DFT results

| Formula | Symmetry | Functional | Average volume per atom [A^3/atom] |
|---|---|---|---|
| HgUBr3 | R-3 | r2SCAN+rVV10 | 37 |